DFT results

Cr(CO)₆ adsorbed on α-cristobalite SiO₂(101) with 2.4 × 10¹⁴ OSiMe3 and 2.4 × 10¹⁴ OH per cm², molecular adsorption, coverage 0.61 nm⁻²; r2SCAN+rVV10 (remark: one of several forms of this termination); smallest interatomic distance between non-bonded adsorbate O and surface H atoms 2.69 Å; largest-magnitude change in Cr-C bond length on adsorption (signed) 0.010 Å
α-AlF₃(011̄2) at the pentacoordinated surface site, ligand transfer F* + SnCl4 → Cl* + SnFCl3, which hands Cl to a top Al atom (originally bonded to 5 F), 1.92 nm² slab cell; ωB97M-V//r2SCAN+rVV10 (remark: r2SCAN+rVV10 missed its lab check on barriers; no saddle was found; the ligand ends on another atom); intrinsic activation energy (relative to the adsorbed reactant) 2.04 eV
N vacancy in a stack of monoclinic HfO2(010) between TiN(001) electrodes with 3.7 more O per nm², at interface 1, in the electrode monolayer next to the oxide, with 5 Ti–defect bonds, 9.4×10¹³ cm⁻²; GGA-PBEsol (remark: one site in one model; not checked against measurements); defect formation energy at the electrode Fermi level, referenced to N₂ molecules 2.39 eV
La₂B₃Br (P6̄m2, #187), crystal structure from r2SCAN; LAK; product of bulk resistivity and electron mean free path for current along a, with constant mean free path 42.0 ×10⁻¹⁶ Ω m²; ρ₀λ product along c (constant mean free path approximation) 45.0 ×10⁻¹⁶ Ω m²; product of bulk resistivity and electron mean free path ρ0λ (constant λ, conductivity averaged over directions) 42.9 ×10⁻¹⁶ Ω m²